Computed values

According to PBEsol with the coupling to phonons, WTi2 (P-3m1) has a Sommerfeld coefficient γ of 20.92 mJ/(mol K²).
At the r2SCAN, of the electrons alone, at long wavelengths level, BaGa2Se4 (Cccm) shows a birefringence of 0.260 and a refractive index of 2.346.
According to DFT (r2SCAN), Zn2BrF3 (P2_1) has a density of 4.26 g/cm³, an energy above competing phases of 95 meV/atom and a cohesive energy of 3.26 eV/atom.
According to DFT (r2SCAN), PdZnBi2O6 (P2_1/c) has an energy above competing phases of 35 meV/atom.